CaHBr (P4/nmm), under biaxial strain of +1% in the (001) plane / revPBE+D3(BJ) (remark: doubtful: it relaxed to a cell whose proportions differ from the given one's by over 8%) / energy relative to the unstrained cell: 0.635 meV/atom / mean in-plane stress, positive in tension: 0.561 GPa
ordered Ge2.5Si0.5N4 (I-4), +4.5% [100]/[001] shear strain / DFT (PBE) / energy relative to the unstrained cell: 10.87 meV/atom / shear stress: 6.842 GPa
PtIrMo6 (Pm-3), +1.12% [110]/[001] shear strain / PET-OMat-S (machine-learned potential) / energy relative to the unstrained cell: 0.373 meV/atom / shear stress: 0.707 GPa
SiO2 (C2221), +2% biaxial strain in (001), no Poisson relaxation / non-SCC DFTB (tight binding) / energy relative to the unstrained cell: 2.667 meV/atom / mean in-plane stress, positive in tension: 1.554 GPa
CdZnO2 (P3m1), -1.5% biaxial strain in the (0001) plane / DFT (PBEsol) / energy relative to the unstrained cell: 3.020 meV/atom / mean in-plane stress, positive in tension: -2.195 GPa
ordered Sn0.5Si0.5O2 (C2221), under biaxial strain of +1% in the (001) plane / DFT (PBEsol) / energy relative to the unstrained cell: -0.018 meV/atom / mean in-plane stress, positive in tension: 0.202 GPa
ordered Sn0.5Ge0.5O2 (I-4m2), uniaxial [001] strain of +2.4% / PET-OMAD-S (machine-learned potential) / energy relative to the unstrained cell: 3.113 meV/atom / uniaxial stress, positive in tension: 3.387 GPa
YLaO3 (P-3m1), under biaxial strain of +1.5% in the (0001) plane / PET-OMat-S (machine-learned potential) / energy relative to the unstrained cell: 4.799 meV/atom / mean in-plane stress, positive in tension: 3.270 GPa